Simulation summary

formula  symmetry  functional  result
TlInCl2  P4/mmm, no. 123  r2SCAN+rVV10  ρ 5.98 g/cm³; energy relative to competing phases 49 meV per atom; E_coh per atom 2.99 eV atom⁻¹
GaP (001) with a RhSi overlayer  -  DFT (r2SCAN)  interface energy E_int 1.47 J/m2